Simulation summary

M06-2X run on Al2AsSb (No. 156), at 2 GPa finished: calculated band-gap energy = 3.10 eV
HSE06 run on InAl4Sb5 (No. 44) finished: calculated band-gap energy = 1.66 eV
HSE06 run on Zr2VN3 (No. 38), fixed Nb2VN3 cell finished: calculated band-gap energy = 0.00 eV
r²SCAN run on HfSnO4 (No. 119), +1.6% (110) biaxial strain, out-of-plane dimension fixed finished: calculated band-gap energy = 3.62 eV
DD-r2SCANH run on AlGeO3 (P-31m) finished: calculated band-gap energy = 6.44 eV
MN15-L run on SnPb3S3Se (R3m) (remark: doubtful: the gap is so narrow that the bands may be crossed or inverted) finished: calculated band-gap energy = 0.13 eV
OFR2 run on TaHf2W3 (No. 123) finished: calculated band-gap energy = 0.00 eV
M06-SX run on SiSn (No. 187), (0001) in-plane biaxial strain of +1% finished: calculated band-gap energy = 0.52 eV
r2SCAN0 run on In2Al3N5 (No. 119), fixed In2Ga3N5 cell finished: calculated band-gap energy = 3.01 eV
LDA run on La2Pd2PBiO2 (No. 99) finished: calculated band-gap energy = 0.00 eV
HISS run on Y2IrNi3 (R-3m), on the lattice of Sc2IrNi3 finished: calculated band-gap energy = 0.00 eV
LDA run on ScIn2YN4 (No. 160) finished: calculated band-gap energy = 1.00 eV